formula & case & functional & remark & log10 of the reaction rate per free site in s⁻¹ from the gas phase at 1 Torr and 25 °C & log10 of the reaction rate per free site in s⁻¹ from the gas phase at 1 Torr and 250 °C & log10 of the reaction rate per free site in s⁻¹ from the gas phase at 1 Torr and 600 °C & log10 of the forward rate constant (s⁻¹) at 25 °C, starting from the adsorbed reactant & log10 of the forward rate constant (s⁻¹) at 250 °C, starting from the adsorbed reactant & log10 of the forward rate constant (s⁻¹) at 600 °C, starting from the adsorbed reactant \\
\hline
α-cristobalite SiO2(101) with 4.9 single silanols per nm² & etch step (*O)3SiBr + H2O(g) → (*O)3Si(OH) + HBr(g) (H2O replacing Br), 1.63 nm² cell & transition-state theory on HSE06-D3(BJ)//r²SCAN+rVV10 with a CCSD(T) cluster correction & r2SCAN+rVV10 missed its lab check on barriers; a higher saddle may lie on the way & -8.8 & -4.5 & -2.2 & -7.6 & 0.5 & 4.7 \\